## amorphous SiO2 with 4.1 OH per 100 Å² of surface, reaction C6H4N3* + H2O → benzotriazole + OH* at a full inhibitor layer of benzotriazole (bound by benzotriazole + OH* → C6H4N3* + H2O; 2.1 per nm²), 10 Pa gas pressure, 1.45 nm² cell
transition-state theory on ωB97M-V//r²SCAN+rVV10 results
remark: r2SCAN+rVV10 missed its lab check on layers' densities and losses; one patch of a glass that a learned potential made; the slab has a lower form
Arrhenius activation energy for desorption of the gaseous product at 250 °C: 0.70 eV
common logarithm of k_des in s⁻¹ for the volatile product at 250 °C: 10.1